[r²SCAN+rVV10] monoclinic (P21/c) HfO2 with Gd on 12.5% and Si on 6.25% of cation sites and compensating vacancies on 3.12% of O sites, fully relaxed, single Hf26Gd4Si2O62 SQS: mean net Bader charge of Gd = 2.21 e, mean net Bader charge of Hf = 2.71 e, mean net Bader charge of Si = 3.30 e, mean net Bader charge of O = -1.39 e
[r²SCAN+rVV10] gadolinium-doped tetragonal Hf0.5Zr0.5O2 (space group P42/nmc) with Gd on 12.5% of its cation sites and compensating vacancies on 3.12% of its O sites, fully relaxed, single Hf14Zr14Gd4O62 SQS (remark: the tetragonal cell is distorted, and is tetragonal only on average; nearer to cubic than to tetragonal): mean net Bader charge of Gd = 2.22 e, mean net Bader charge of Hf = 2.73 e, mean net Bader charge of Zr = 2.70 e, mean net Bader charge of O = -1.37 e